Simulation summary

Hf₂Ti₂NiPd (Pmn2₁) / r2SCAN / average distance from Pd to its 9 nearest neighbors 2.780 Å
Zr₄Pt₂NiPd (Pm) / r2SCAN / average distance from Pd to its 9 nearest neighbors 2.836 Å / average distance from Ni to its 9 nearest neighbors 2.775 Å
Y₄ZnPdAu₂Al₈ (Cm) / r2SCAN / average distance from Pd to its 9 nearest neighbors 2.765 Å / average distance from Zn to its 9 nearest neighbors 2.822 Å
Sr₂Ca₃IrPd (P1̄) / r2SCAN / average distance from Pd to its 9 nearest neighbors 3.252 Å